1. La12AgIr5O36 [P-1]: DFT-r2SCAN V/N 14.6 A^3/atom